Q: What does r²SCAN+SOC give for CdHgSeTe (#26)?
A: The calculated HOMO-LUMO gap is 0.123 eV.

Q: What does rVV10 give for Ir substituting for Ge in GeAs2Te4 (R-3m) (1 in 4)?
A: The calculated HOMO-LUMO gap is 0.000 eV.

Task: estimate the mBEEF result for Sb replacing P (Sb_P) (site 3 of 4) in AsIn3P2 (#6) (25% Sb substitution).
Answer: calculated HOMO-LUMO gap 0.000 eV

Q: What does r²SCAN+D3(BJ) give for S replacing I (S_I) in Br5IZr2 (#38) (1 out of 4)?
A: The calculated HOMO-LUMO gap is 0.000 eV.